First-principles data

Crystal & Space group & System & Theory & Remark & Result \\
\hline
Cu2Na2O6Te & C2/m & +1.5% [001] uniaxial strain & DFT (PBEsol) & - & longest distance from Cu to its first shell of neighbours 1.980 Å; mean transverse strain -0.194 % \\
CoCu & C2/m & +1.6% [100] uniaxial strain & DFT (PBE) & - & longest distance from Cu to its first shell of neighbours 2.601 Å; mean transverse strain -0.580 % \\
Cu6SbSn & Pmm2 & -1.5% [001] uniaxial strain & DFT (PBE) & - & longest distance from Cu to its first shell of neighbours 3.022 Å; mean transverse strain 0.503 % \\
CuP2 & P21/c & +2.4% uniaxial strain along [010] & DFT (PBEsol) & - & longest distance from Cu to its first shell of neighbours 2.436 Å \\
Mn2Cu2GeSb & Pmm2 & -1% biaxial strain in the (100) plane & DFT (PBEsol) & - & longest distance from Cu to its first shell of neighbours 2.720 Å; strain normal to the (100) plane 0.969 % \\
Cu4In3AlO8 & C2/m & -0.75% biaxial strain in the (001) plane & DFT (PBEsol) & - & longest distance from Cu to its first shell of neighbours 1.853 Å; strain normal to the (001) plane 0.757 % \\
Hf2NiCu & Amm2 & +0.5% biaxial strain in the (001) plane & DFT (PBEsol) & - & longest distance from Cu to its first shell of neighbours 2.720 Å \\
BiCo2CuO4 & C2/m & at a pressure of 20 GPa & DFT (PBEsol) & - & longest distance from Cu to its first shell of neighbours 2.048 Å; change in volume -9.189 % \\
Ag3Cu3Sn2 & Pmm2 & biaxially strained by -1% in the (001) plane & DFT (PBEsol) & - & longest distance from Cu to its first shell of neighbours 3.024 Å; strain normal to the (001) plane 1.565 % \\
β-copper pyrophosphate & C2/m & biaxially strained by -1% in the (100) plane & DFT (PBEsol) & not the ground state & longest distance from Cu to its first shell of neighbours 1.969 Å; strain normal to the (100) plane 0.746 % \\
LiCuInS3 & Imm2 & - & DFT (PBE) & - & longest distance from Cu to its first shell of neighbours 2.330 Å \\
Sr2CuO3 (distrontium cuprate) & Immm & +1.5% [010] uniaxial strain & r2SCAN meta-GGA & - & longest distance from Cu to its first shell of neighbours 1.996 Å; mean transverse strain -0.381 % \\
AgCu3Ni2Sn2 & Amm2 & at a pressure of 8 GPa & DFT (PBE) & - & longest distance from Cu to its first shell of neighbours 2.863 Å; change in volume -5.689 % \\
Al8Cu6IrRu & Cmmm & +1% [100] uniaxial strain & DFT (PBE) & - & longest distance from Cu to its first shell of neighbours 3.100 Å; mean transverse strain -0.407 % \\
Cu4Na2S3 & C2/m & biaxially strained by -1.2% in the (010) plane & r2SCAN meta-GGA & - & longest distance from Cu to its first shell of neighbours 2.795 Å; strain normal to the (010) plane 0.678 % \\
CuMg6Sn & Amm2 & biaxially strained by +1% in the (001) plane & DFT (PBE) & - & longest distance from Cu to its first shell of neighbours 3.541 Å; strain normal to the (001) plane -1.099 % \\